First-principles data

r²SCAN predicts that cubic LiTaIrIn (space group F-43m) has a mean κ_lat (T = 300 K) of 13.56 W/(m·K) and a directionally averaged lattice thermal conductivity at 300 K without isotope scattering of 13.64 W/(m·K). PBEsol+DMFT gives rhombohedral manganese(II) metasilicate (space group R-3) (+0.8% biaxial strain in the (0001) plane) a theoretical band gap Eg of 5.32 eV.